PBEsol gives Sn₂AlAg₃Sr₆ (space group C2) (uniaxial [001] strain of +2%, laterally clamped) an average nearest-neighbor distance of 3.053 Å, a shortest Ag–neighbor distance in the first coordination shell of 2.721 Å and a d_max from Ag to its first coordination shell of 2.957 Å. HSE06 gives Hg2Zn4TeSSe4 (space group C2) (+1.2% shear strain between [100] and [010]) an average nearest-neighbor distance of 2.482 Å, a shortest S–neighbor distance in the first coordination shell of 2.352 Å and a d_max from S to its first coordination shell of 2.613 Å. r2SCAN predicts that Hf₃C₂F (space group P3̄m1) (fixed Hf₃C₂N cell) has an average nearest-neighbor distance of 2.227 Å and an average distance from the F site to its 6 nearest neighbors of 2.454 Å. HSE06 gives Y4Se3O4 (space group Amm2) (on the lattice of La4Se3O4) an average nearest-neighbor distance of 2.425 Å and an average distance from the Y site to its 4 nearest neighbors of 2.332 Å.